| compound | symmetry | system | method | remark | result |
|---|---|---|---|---|---|
| tetragonal YNi<sub>2</sub>B<sub>2</sub>C | I4/mmm, No. 139 | - | r2SCAN | - | temperature coefficient of resistivity at room temperature 0.42 % per K; resistivity ρ at T = 77 K 3.9 uOhm cm; lowest 8 nm nanowire resistivity among the three axes at room temperature 40 uOhm cm; current-weighted electron mean free path at room temperature 3.6 nm; transport relaxation time τ<sub>tr</sub> (Drude model, 300 K) 6.4 fs; electronic part of the thermal conductivity at room temperature derived from the electrical resistivity via the W–F law 22 W/mK |
| Ga2Te5 | Cc | holes | r2SCAN with spin–orbit coupling | The undoped crystal's own electrons and holes change the coefficient by 10 μV/K or more up to 10¹⁹ per cm³ at 900 K, and the second set's often at heavier doping and lower temperature too. Those values hang on the gap, and on giving electrons and holes the same relaxation time. r2SCAN usually makes a gap too narrow. HSE06 gives these bands a gap of 1.11 eV | thermoelectric power at 900 K and a carrier density of 1e+18 cm⁻³ 142 μV K⁻¹; thermoelectric power at 900 K and a carrier density of 1e+19 cm⁻³ 494 μV K⁻¹; thermoelectric power at 900 K and a carrier density of 1e+20 cm⁻³ 321 μV K⁻¹; thermoelectric power at 900 K and a carrier density of 1e+21 cm⁻³ 128 μV K⁻¹ |
| RhSn2 | Cmce | at 300 K | r2SCAN | metallic, and in good metals electrons carry most of the heat; the lattice part leaves out scattering by electrons, so may be too high | phononic part of the thermal conductivity for heat flow along the crystallographic a axis 3.4 W/mK; lattice thermal conductivity κ<sub>l</sub> in the b direction 4.0 W/mK; lattice part of the thermal conductivity along c 4.0 W/mK |
| tetragonal ZnBeSi<sub>2</sub>N<sub>4</sub> | I-4, No. 82 | - | r2SCAN | - | volume 9.3 A^3/atom |
| orthorhombic MgCd<sub>2</sub>O<sub>3</sub> | Cmc2<sub>1</sub>, No. 36 | - | r2SCAN | signs depend on the cell's orientation | second-order non-linear optical coefficient d33 -24.6 pm/V; second-order non-linear optical coefficient d31 6.40 pm/V; second-order non-linear optical coefficient d32 4.33 pm/V |
| hexagonal Sc<sub>2</sub>In | P6<sub>3</sub>/mmc, No. 194 | - | r2SCAN | - | net magnetization 0.31 μB/atom |
| monoclinic Ca<sub>2</sub>AgO<sub>3</sub> | C2/m, No. 12 | - | r2SCAN | - | volume 13.5 A^3/atom |
| tetragonal Cr<sub>2</sub>TeO<sub>6</sub> | P4<sub>2</sub>/mnm, No. 136 | - | r2SCAN+U | - | square root of the c-axis mean-square displacement (MSD) of Cr at 298 K 0.048 angstrom; u<sub>rms</sub> of Cr perpendicular to c at 298 K 0.054 angstrom; square root of the c-axis mean-square displacement (MSD) of Te at 298 K 0.042 angstrom; u<sub>rms</sub> of Te perpendicular to c at 298 K 0.047 angstrom; square root of the c-axis mean-square displacement (MSD) of O at 298 K 0.059 angstrom; u<sub>rms</sub> of O perpendicular to c at 298 K 0.072 angstrom |
| rhombohedral SnP<sub>2</sub>S<sub>6</sub> | R3, No. 146 | positive charge carriers (holes) | HSE06 with spin–orbit coupling | - | thermoelectric power at 600 K and a carrier density of 1e+18 cm⁻³ 741 μV K⁻¹; thermoelectric power at 600 K and a carrier density of 1e+19 cm⁻³ 543 μV K⁻¹; thermoelectric power at 600 K and a carrier density of 1e+20 cm⁻³ 346 μV K⁻¹; thermoelectric power at 600 K and a carrier density of 1e+21 cm⁻³ 166 μV K⁻¹ |
| SrYCuTe2S | Cmcm | hole carriers | HSE06 with spin–orbit coupling | - | thermoelectric power at 600 K and a carrier density of 1e+18 cm⁻³ 546 μV K⁻¹; thermoelectric power at 600 K and a carrier density of 1e+19 cm⁻³ 352 μV K⁻¹; thermoelectric power at 600 K and a carrier density of 1e+20 cm⁻³ 181 μV K⁻¹; thermoelectric power at 600 K and a carrier density of 1e+21 cm⁻³ 47 μV K⁻¹ |
| KPrSiSe4 | P21 | at 600 K | r2SCAN+rVV10 | - | 50% quantile of the κ<sub>L</sub>-weighted phonon frequency distribution for a 100 nm grain size 29 cm⁻¹; 90% quantile of the κ<sub>L</sub>-weighted phonon frequency distribution for a 100 nm grain size 137 cm⁻¹ |
| rhombohedral HgGa<sub>4</sub>As<sub>4</sub>S | R3m, No. 160 | - | r2SCAN | - | ω<sub>max</sub> 373 cm⁻¹; zone-center wavenumber ν<sub>LO</sub> of the highest longitudinal mode 373 cm⁻¹; mean phonon frequency 175 cm⁻¹; Debye temperature from the mean phonon frequency 336 K; maximum phonon gap 53 cm⁻¹; energy of zero-point lattice vibrations 32.6 meV per atom |